Calculated properties

crystal  case  theory  remark  mean effective coordination number CN_eff for cation plane 1 from the top surface and its counterpart from the bottom surface  mean effective coordination number CN_eff for cation plane 2 from the top surface and its counterpart from the bottom surface
free-standing GeO2 in the rutile structure (P42/mnm, (110) slab, thickness = 4 cation layers)  2×1 cell, with 2 HCl taken up on each face per 36 Å² cell  r²SCAN+rVV10  not checked against measurements  6.0  6.0